According to GFN1-xTB (tight binding), WMo3S8 [Imm2] (+1.2% biaxial strain in the (010) plane) (remark: doubtful: it relaxed to a cell whose proportions differ from the given one's by over 8%) has a hole mass (harmonic mean over directions) of 0.891 m_e, an energy relative to the unstrained cell of 3.088 meV/atom and a mean in-plane stress, positive in tension of 2.302 GPa. At the PBEsol level, β-CrPO4 [Cmcm] (+3% biaxial strain in the (001) plane) (remark: not the ground state) shows a hole mass (harmonic mean over directions) of 2.081 m_e, a largest spin moment on one atom of 2.800 μB, an energy relative to the unstrained cell of 15.96 meV/atom and a mean in-plane stress, positive in tension of 8.552 GPa. Measurements on unstrained CrPO4 (β, CrVO4 type, Cmcm) find an ordered moment of 2.5 μB (for Cr, neutron diffraction). According to r²SCAN+rVV10, SnHfPb2O6 [P4/mmm] (remark: doubtful) has a hole mass (harmonic mean over directions) of 1.618 m_e. At the PBEsol level, TiZrHf2O8 [R3m] (at 8 GPa) shows a hole mass (harmonic mean over directions) of 0.740 m_e. At the GLLB-SC level, Ga3InSe3S [P3m1] (at 4.5 GPa) shows a hole mass (harmonic mean over directions) of 0.262 m_e. At the PBEsol level, Ti2ScKO6 [Amm2] shows a hole mass (harmonic mean over directions) of 1.622 m_e. At the r2SCAN level, Ge5STe4 [Cm] (-1.2% biaxial strain in the (001) plane) shows a hole mass (harmonic mean over directions) of 0.237 m_e, an energy relative to the unstrained cell of 1.507 meV/atom and a mean in-plane stress, positive in tension of -0.716 GPa. According to PBE, Al2BiLaO6 [I-42m] has a hole mass (harmonic mean over directions) of 1.190 m_e.